First-principles data

With LAK on r2SCAN geometries, we obtain for an O atom (bonded to 2 In and 2 Zn; to 3 In and 2 Zn without the defect; 2.63 Å from the defect) at an O vacancy holding one H (charge -1; as H on metal; the missing O was bonded to 3 In and 1 Zn; nearest metals In at 2.0 Å, In at 2.0 Å, Zn at 2.3 Å, In at 2.5 Å and In at 3.7 Å) in amorphous 5:1:3 indium-gallium-zinc oxide (remark: such values missed their lab check; a learned potential made the glass; it may ionize in a larger cell; metals trap two of the electrons, and in HSE06 such forms are almost never as stable as charge +1) an electric quadrupole coupling constant C_Q of the O-17 nucleus of -1.67 MHz. Calculations on an O atom (bonded to 2 In and 2 Ga at 1.93 to 2.32 Å) (the lower in coupling of 2 such) in amorphous InGaO_x (In/Ga = 1/2) (defect-free, quenched sample 4) with HSE06 on r2SCAN geometries (remark: such values missed their lab check; a learned potential made the glass) yield an electric quadrupole coupling constant C_Q of the O-17 nucleus of 2.05 MHz.